[DFT-r2SCAN] Au4Ba2Sr5 (C2/m, No. 12): calculated bandgap energy = 0.00 eV
[DFT-r2SCAN] Ag2CuZn3 (Cmmm, No. 65): ρ × λ (worst axis) = 12.2 ×10⁻¹⁶ Ω m²
[r²SCAN+rVV10] Ca2GeTe3 (Immm): E_hull = 71 meV atom⁻¹, cohesive energy = 3.90 eV atom⁻¹, density = 4.89 g cm⁻³, ΔH_f (incl. SOC) = -1.228 eV atom⁻¹
[r²SCAN+rVV10] C13H14FIN2 (P-1): slope of E_g versus pressure = -81.5 meV/GPa, calculated band gap volume deformation potential = 0.86 eV, calculated dE_g^dir/d ln V = 0.78 eV, bulk modulus under hydrostatic loading = 10.6 GPa
[DFT-r2SCAN] Al2CoFe (Pmma, No. 51): Im ε_inter at ħω = 0.5 eV = 44, Im ε_inter at ħω = 0.75 eV = 27, Im ε_inter at ħω = 1 eV = 24, Im ε_inter at ħω = 1.25 eV = 26, Im ε_inter at ħω = 1.5 eV = 19, Im ε_inter at ħω = 2 eV = 18
[DFT-r2SCAN] InIrSr (Pnma, No. 62): g(E_F) = 0.42 per eV per atom
[DFT-r2SCAN] F3Pt (R-3, No. 148): V_zz at the F nucleus = 22.1 ×10²¹ V/m², η_Q(F) = 0.39
[r²SCAN+U shifted to the HSE06 gap] CoO5PaPb (C2/c, No. 15): long-wavelength refractive index = 2.17, clamped-ion dielectric permittivity ε(∞) = 4.70, 589 nm refractive index = 2.26, optical anisotropy Δn in the long-wavelength limit = 0.121, birefringence (λ = 589 nm) = 0.135, Abbe number (ν_d) = 14
[r²SCAN+U] VSbF5 (C2/c): average Bader volume per V atom = 10.7 Å^3, average Bader volume per Sb atom = 18.7 Å^3, average Bader volume per F atom = 15.4 Å^3
[DFT-r2SCAN] LaPtSi3 (I4mm, No. 107): shear modulus = 64.6 GPa, modulus of elasticity = 165 GPa, ν = 0.28, density = 7.56 g cm⁻³, bulk modulus under hydrostatic loading = 124 GPa, universal anisotropy index (5G_V/G_R + K_V/K_R − 6) = 0.09
[DFT-HSE06] K2HgUI6 (R3): maximum absolute site-projected moment within U spheres = 2.04 μB
[DFT-r2SCAN] Ni4Sc5Zn (P4/mmm, No. 123): C11 = 165 GPa, C12 = 79.4 GPa, C13 = 84.8 GPa, C33 = 139 GPa, C44 = 50.9 GPa, C66 = 51.8 GPa
[r²SCAN+U+rVV10] Cl9Fe2Rb3 (P-3m1, No. 164): average Bader charge of Rb = 0.88 e, average Bader charge of Fe = 1.66 e, average Bader charge of Cl = -0.66 e
[r²SCAN+rVV10] Au2Cl3Cs6H (C2/m, No. 12): volume = 41.4 Å3/atom
[r²SCAN+rVV10] AuSeTl (Imma, No. 74): Tl 6s orbital occupancy per atom = 1.9, centroid of the occupied Tl 6s PDOS (E_F = 0) = -5.08 eV, Tl 6p orbital occupancy per atom = 1.2, Au 5d orbital occupancy per atom = 9.5, centroid of the occupied Au 5d PDOS (E_F = 0) = -4.20 eV, Se 4p orbital occupancy per atom = 4.5
[DFT-r2SCAN] ZrTiCS (P-6m2): g(E_F) = 0.22 per eV per atom